DFT results

PBEsol+D3(BJ) gives Rb₂CdPbTe₄ (#121) (remark: doubtful: the gap is so narrow that the bands may be crossed or inverted) a calculated band gap of 0.1 eV.

r2SCAN+D3(BJ) gives C34H20F4O2 (P-1) (at 4.5 GPa) (remark: doubtful) an electron effective mass of 2.00 electron masses.